| formula | case | method | mean B–O distance (defect B to 3 O neighbours) [Å] | mean Li–O distance (defect Li to 2 O neighbours) [Å] |
|---|---|---|---|---|
| B1 MgO | B–Li complex (B_Mg–Li_Mg), q = 0, point group Cs | RPBE at r²SCAN's lattice | 1.417 | 1.990 |